Calculated properties

PBEsol run on Ta2TiO6(001) (P4_2/mnm), 8.9 Å film finished: calculated smallest direct gap = 0.556 eV